DFT results

When trigonal LiZr3Cd3TlB4 in P3m1 is calculated with r²SCAN, the energy of formation is -0.56 eV/atom. We ran r²SCAN on monoclinic BaYSc4Te8 in P2/m and found that its energy of formation is -1.57 eV/atom. We ran r²SCAN+rVV10 on monoclinic Be2V2O7 in C2/c and found that its energy of formation is -2.60 eV/atom. When cubic GaNb4Se8 in F-43m is calculated with r²SCAN, the energy of formation is -0.97 eV/atom. We ran r²SCAN on orthorhombic BaTa2Se4 in Pbcm and found that its energy of formation is -1.30 eV/atom. We ran r²SCAN on monoclinic Pd7B4 in C2/c and found that its energy of formation is -0.22 eV/atom. When cubic K8PdI6 in Fm-3m is calculated with r²SCAN+rVV10, the energy of formation is -1.28 eV/atom. We ran r²SCAN+rVV10 on rhombohedral NaDySe2 in R-3m and found that its energy of formation is -2.00 eV/atom.